Simulation summary

ScBi<sub>2</sub>FeO<sub>6</sub> (R3); r2SCAN+rVV10 (remark: not the ground state); ΔH<sub>f</sub>: -2.06 eV atom⁻¹
Ga<sub>4</sub>Te<sub>2</sub>SeS (Pm), nanosheet, 1 layer; GGA-PBE (remark: doubtful: it includes the strain energy of another functional's geometry); ΔH<sub>f</sub>: -0.47 eV atom⁻¹